Task: estimate the r2SCAN+U+rVV10 result for triclinic KCu2HfBr8 (No. 2).
Answer: average partial charge on potassium by Bader partitioning 0.86 e, average partial charge on copper by Bader partitioning 0.68 e, average partial charge on hafnium by Bader partitioning 2.32 e and average partial charge on bromine by Bader partitioning -0.57 e

Q: What does r²SCAN give for triclinic Na6Zn(SO4)4·2H2O (No. 2)?
A: The effective mass of holes at 19° to the bc-plane normal is 7.2 m_0, the valence-band hole effective mass at an angle of 10° to c is 11 m_0 and the hole effective mass at 27° from [1−10] is 18 m_0.

Task: estimate the r²SCAN result for monoclinic Ti4Se5S (No. 12).
Answer: absorptive part of the interband relative permittivity at 0.5 eV 8.7, absorptive part of the interband relative permittivity at 0.75 eV 14, absorptive part of the interband relative permittivity at 1 eV 33, absorptive part of the interband relative permittivity at 1.25 eV 34, absorptive part of the interband relative permittivity at 1.5 eV 22 and absorptive part of the interband relative permittivity at 2 eV 13

Q: What does r²SCAN give for rhombohedral ZnAl10O16 (No. 160)?
A: The EFG tensor eigenvalue Vzz for Zn is 2.59 ×10²¹ V/m², the EFG asymmetry parameter η at the Zn site is 0.00, the magnitude of the Zn quadrupole coupling constant is 7.63 MHz and the highest NQR transition frequency for Zn is 2.29 MHz.